First-principles data

Compound & Symmetry & Theory & Result \\
\hline
BaMgRhGa2 & P4/mmm & r2SCAN & 400–700 nm absorption cross section per volume of a sphere in water in the small-particle limit 12 μm²/μm³; 700–1350 nm absorption cross section per volume of a sphere in water in the small-particle limit 4.6 μm²/μm³ \\
ScTiCo$_{2}$ & P4/mmm & r2SCAN & Drude plasma frequency 4.80 eV; √⟨v_F²⟩ 5.61 ×10⁵ m/s; resistivity–mean free path product (ρλ) 12.2 ×10⁻¹⁶ Ω m²; minimum plasma frequency 4.76 eV; maximum plasma frequency 4.86 eV; resistivity × MFP along the best axis 12.1 ×10⁻¹⁶ Ω m² \\
C$_{17}$H$_{12}$O$_{4}$ & P-1 & r²SCAN+rVV10 & hole effective mass at 11° from the c* axis 2.2 mₑ; hole mass 13° off [1−10] 3.1 mₑ; hole mass 11° off [110] 15 mₑ \\
Lu$_{2}$Ni$_{2}$Al & Immm & r2SCAN & ε$_{2}$^inter(3 eV) 12; ε$_{2}$^inter(5 eV) 6.1 \\